Calculated properties

| compound | case | method | remark | initial-state chemical shift of the O 1s binding energy from its mean in the defect-free film [eV] | initial-state chemical shift of the O 1s XPS binding energy from the same atom's defect-free value [eV] |
|---|---|---|---|---|---|
| amorphous InGaZnO4 (cooled at 270 K/ps) | O atom (bonded to 1 In, 2 Ga and 1 Zn; 3.40 Å from the defect) at interstitial H (charge +1; as a hydroxyl; nearest metals Ga at 2.4 Å, Zn at 2.5 Å, Zn at 2.6 Å, In at 2.9 Å and Zn at 2.9 Å) | r2SCAN | not checked against measurements; a learned potential made the glass; includes a lasting rearrangement of the glass; without the cell's charged background, about 0.2 eV higher per unit of positive charge; with the core hole its sign may differ | 0.13 | 0.06 |